Simulation summary

1. reaction Ir(hfac)(CO)2* → Ir(hfac)(CO)* + CO* on Ir(111), hfac: hexafluoroacetylacetonate: rev-vdW-DF2 Ir-C bond length in the transition state (breaking bond) 2.92 angstrom, absolute value of the transition-state imaginary frequency, frozen slab 138 1/cm, net Bader charge of the adsorbate at the transition state -0.65 e, change in forward activation energy on including zero-point energy 0.01 eV